Calculated properties

crystal	space group	functional	remark	ΔE_f [eV/atom]
O3Pb2Pd	Immm	MACE-MPA-0 (machine-learned potential)	-	-0.91
AsFNNa	R3m	SevenNet-0+D3(BJ) (machine-learned potential)	-	-1.01
Al2Co4NbTi	R-3m	r²SCAN	doubtful: it includes the strain energy of another functional's geometry	-0.54
F4FeSr	Cmc21	PBE+U	-	-3.38